DFT results

With HSE06, we obtain for a complex of indium-site magnesium and oxygen-site nitrogen in bixbyite In2O3 (charge +1, spin 1/2, on the In site with 6 O at a mean 2.19 Å, about C1 symmetry, nucleus: In with 5 O at 2.08 to 2.20 Å, 3.06 Å from the atom with the most spin) an e²Qq/h of ¹¹⁵In of -117 MHz, an EFG asymmetry (Vxx − Vyy)/Vzz of 0.86, a ∫(ρ↑ − ρ↓) dV over the atom's Voronoi cell of 0.003 electrons, a spin-up minus spin-down s occupation in the atom's PAW sphere of -0.001 electrons and a d contribution to the site's PAW-sphere spin magnetisation of 0.001 electrons.